the gas-phase reaction AsCl2(OEt) → AsCl2 + OEt by r2SCAN-D4//PBE0-D3(BJ) (remark: not checked against measurements) => enthalpy of bond dissociation at 298 K 289.6 kJ mol⁻¹
gas-phase reaction AlCl(OH)2 → Al(OH)2 + Cl by ωB97M-V//PBE0-D3(BJ) (remark: not checked against measurements) => enthalpy of bond dissociation at 298 K 504.2 kJ mol⁻¹, reaction free energy at 298 K and 1 bar 466 kJ mol⁻¹, reaction free energy at 500 K and 1 bar 440 kJ mol⁻¹, reaction free energy at 700 K and 1 bar 414 kJ mol⁻¹
gas-phase reaction BMe2(OSiH3) → BMe(OSiH3) + Me by ωB97M(2)//PBE0-D3(BJ) (remark: not checked against measurements) => enthalpy of bond dissociation at 298 K 432.6 kJ mol⁻¹
gas-phase reaction Li(OtBu) → Li + OtBu by ωB97M(2)//PBE0-D3(BJ) (remark: not checked against measurements) => enthalpy of bond dissociation at 298 K 379.5 kJ mol⁻¹